DFT results

Compound & System & Method & Remark & Result \\
\hline
single C atom inserted into amorphous TiN & one cell, deepest site, nearby atoms: Ti (2.00, 2.11, 2.12, 2.16, 2.51 Å), ZPE omitted & PBEsol on rescaled r2SCAN geometries & not checked against measurements; a site's energy may be too low, if the glass itself settled; a most stable site has a host atom moved to another place, and a lower one may have been missed; a learned potential made the glass & Es at the most stable site per atom (diamond reference) -0.12 eV \\
non-crystalline In–Ga–Zn oxide with [In]:[Ga]:[Zn] = 1:1:4 & O atom (neighbours Ga at 1.83 Å (which has 4 O), Zn at 1.92 Å (4 O), In at 2.09 Å (6 O)), no defects, quench #6, broadening = 1 eV, energy calibrated to expt. ZnO peak & LAK with a full core hole on r2SCAN geometries & such values missed their lab check; a learned potential made the glass & leading-edge position of the O K-edge XAS at σ_abs = 0.25 Mb 532.20 eV; centre of gravity of the oxygen K-edge X-ray absorption spectrum over 528–548 eV 538.29 eV; E_peak (O K-edge XAS, peak 1 of 2) 534.0 eV; O K-edge XAS peak position (peak 2 of 2) 540.0 eV \\